Q: What does r2SCAN give for CoAuAl2 (P4/mmm)?
A: The width of the hyperbolic frequency range is 0.20 eV and the interband ε2 averaged over 800–2500 nm is 19.

Q: What does r2SCAN give for La3Ni4Sn2 (C2/m)?
A: The width of the hyperbolic frequency range is 0.00 eV and the interband ε2 averaged over 800–2500 nm is 33.